Calculated properties

When ZrO2:Sn (Pca2₁, Sn on 6.25% of cation sites) (Zr30Sn2O64 SQS supercell, one configuration, matched to the polar phase's (111) plane at 0% biaxial strain, own lowest-energy orientation) is calculated with HSE06 on r2SCAN+rVV10 geometries (remark: not checked against measurements), the calculated band gap (counting any defect levels) is 5.30 eV.
We ran ωB97M-V//ωB97X-D3(BJ) on gaseous PdCpH⁻ (anion of: (cyclopentadienyl)hydridopalladium) and found that its 2S+1 (ground state) is 2.